Computed values

HSE run on ordered Hf0.5Zr0.5O2 in No. 2, hydrogen at the oxygen position, chemically ordered alloy, 2i lattice site, neighbour shell of 1 Hf, 2 Zr and 1 O with mean radius 2.20 Å (remark: this charge state isn't settled) finished: nearest-neighbour distance dNN of H (neighbour: Hf), charge -2 = 1.97 Å, off-center distance of the H dopant, charge state -2 = 1.32 Å